HgZnSeTe (R3m, No. 160), (112̄0) facet, 8.6 Å thick film
functional: PET-MAD-S 1.6 (machine-learned potential)
surface energy σ: 0.27 J/m2